First-principles data

We ran HSE06 on r2SCAN geometries on a Zn atom (neighbours O at 1.89, 1.96 and 2.16 Å; H at 1.69 Å; nearest metal Ga at 2.64 Å; 1.69 Å from the defect) at an O vacancy holding one H (charge 0; as H on metal; the missing O was bonded to 2 In, 1 Ga and 1 Zn; nearest metals Zn at 2.1 Å, In at 2.2 Å, In at 2.2 Å, Ga at 2.2 Å and Zn at 3.4 Å) in amorphous multicomponent oxide with In, Ga and Zn cations in a mole ratio of 2:1:3 (remark: a learned potential made the glass; this form is never the stable one in HSE06) and found that its local s spin magnetization inside the PAW sphere is 0.010 electrons, its atomic p spin population (PAW sphere) is 0.015 electrons and its nd↑ − nd↓ in the atom's PAW sphere is 0.005 electrons.